Simulation summary

| Crystal | System | expt. | Method | Remark | Result |
|---|---|---|---|---|---|
| α-FeSi₂ on a Si (111) substrate, with Mg segregated at the interface | - | - | r2SCAN with HSE06 band edges | this method failed its lab check | electron Schottky barrier 0.54 eV; hole Schottky barrier 0.58 eV |
| Cu (001)/rutile-type SnO₂ (101) interface | - | Cu on SnO2: Schottky barrier for electrons = 0.47 eV (298 K, photoresponse) | r2SCAN+rVV10 with HSE06 band edges | - | electron Schottky barrier 0.03 eV |
| substitutional Te on Ge or Si sites at the Si₀.₅Ge₀.₅/Ge(001) interface | 1.55×10¹⁴ cm⁻² | - | DFT-HSE06 | the alloy is an ordered stand-in | segregation energy from bulk Ge -0.19 eV; bulk-to-interface segregation energy ΔE_seg (Si₀.₅Ge₀.₅ bulk reference) 0.07 eV; energy to move the dopant from the germanium interior to the Si₀.₅Ge₀.₅ interior -0.26 eV |
| Sn (100)/ZrO2-ended cubic perovskite-type BaZrO₃ (001) interface | - | - | r2SCAN+rVV10 | this method failed a lab check: a work of adhesion's change between two substrates | work of separation W_sep 0.64 J/m^2; W_adh (upper limit 2 × metal surface energy) 0.64 J/m^2; contact angle (CA) 86 deg |
| In0.375Ga0.625As/In0.75Al0.25As on InP(001) | - | - | HSE06 + SOC | - | conduction band lineup (second layer measured from the first layer) 0.169 eV; valence band lineup (first layer measured from the second layer) 0.108 eV; calculated band gap Eg of the first layer 0.602 eV; calculated band gap Eg of the second layer 0.878 eV |
| amorphous SiO2/largely crystalline HfO2 with an oxide layer of Pm, at 10.9×10¹⁴ cations/cm² | - | - | DFT-r2SCAN | a learned potential made the glass; this method failed its lab check | Vth shift -0.833 V; thickness added by the inserted layer 3.991 Å; (E − E_crystalline oxide) per cation -0.249 eV |
| ZrGe2 on InAlAs2(001) | - | - | DFT-r2SCAN | - | interface energy -0.21 J/m^2 |
| WRh₃ on an AlSb (001) substrate | - | - | DFT-r2SCAN | - | interface energy 0.16 J/m^2 |